Simulation summary

Ge(110) with a single hydrogen atom chemisorbed on each first-layer germanium atom, etch step (*Ge)(*GeH)2Ge(OH) + H2O(g) → (*GeH)2Ge(OH)2 + *GeH (H2O breaking the Ge-Ge back bond), simulation cell of 1.36 nm² by r2SCAN+rVV10 -> zero-point correction to the adsorption energy before reaction 0.07 eV, zero-point correction to the reaction energy (from the separated reactants to the product) -0.02 eV
GaN(0001) 2×2 (N adatoms, H-covered), reaction AlCl3(g) + H* → AlCl2* + HCl(g) (exchange with a surface group; the molecule's Cl atom bonds to the surface group's H atom, and the rest of the molecule stays on the surface) at a surface N adatom, A = 1.05 nm² per surface cell by r2SCAN+rVV10 -> zero-point correction to the adsorption energy before reaction 0.02 eV, zero-point correction to the reaction energy (from the separated reactants to the separated products) -0.13 eV
otherwise H-covered 4H-SiC(0001) with bilayer steps, reaction SiH3Cl(g) → SiH3* + Cl* (dissociative adsorption) at two neighbouring atoms of a step's edge (bare C and bare C), 2.62 nm² cell by r2SCAN+rVV10 -> zero-point correction to the adsorption energy before reaction 0.02 eV, zero-point correction to the reaction energy (from the separated reactants to the product) 0.10 eV
Si(100)-(2×1)-H with singly H-terminated dimer atoms, reaction Si-H* + Ni(acac)2 → Si-Ni(acac)* + Hacac (ligand exchange on a hydrogen-ended surface), A = 1.18 nm² per surface cell by r2SCAN+rVV10 -> zero-point correction to the adsorption energy before reaction -0.01 eV, zero-point correction to the reaction energy (from the separated reactants to the separated products) 0.04 eV
clean (100) facet of MgO, etch step *MgCl + HCl(g) → *MgCl-Cl + H (on 1 O) (HCl splitting its H-Cl bond; once the site has reacted with 1 HCl), simulation cell of 1.41 nm² by r2SCAN+rVV10 -> zero-point correction to the adsorption energy before reaction 0.02 eV
Co(0001) surface, no adsorbates or surface termination groups, reaction Si2H6 → SiH3* + SiH3* (dissociative adsorption), A = 0.84 nm² per surface cell by r2SCAN+rVV10 -> zero-point correction to the adsorption energy before reaction -0.08 eV, zero-point correction to the reaction energy (from the separated reactants to the product) -0.06 eV
fivefold site of GaF<sub>3</sub>(01-12), ligand transfer F* + SiCl4 → Cl* + SiFCl3, which hands Cl to a top Ga atom (originally bonded to 5 F; already with 2 Cl in place of as many F), surface area of 2.01 nm² per cell by r2SCAN+rVV10 -> zero-point correction to the adsorption energy before reaction 0.02 eV